Compound	System	Method	Remark	Mean radius R1 of the first coordination shell of Zr [angstrom]	Length of the shortest bond to zirconium [angstrom]	Longest first-neighbour distance around the zirconium atom [angstrom]	Displacement of the Zr atom from its ideal lattice site [angstrom]	Average first-nearest-neighbor (1NN) distance at the host site prior to substitution [angstrom]	Mean lattice strain Δa/a on cell relaxation [%]
Zr-substituted In2O3 (Ia-3, 1.56% of In atoms replaced, dopant density 4.8×10²⁰ cm⁻³)	periodic array of neutral dopants, site beside 6 O, at the undoped r2SCAN lattice, site symmetry 2	r2SCAN	not checked against measurements; another form is close in energy, and other methods may prefer it	2.121	2.070	2.197	0.00	2.189	0.075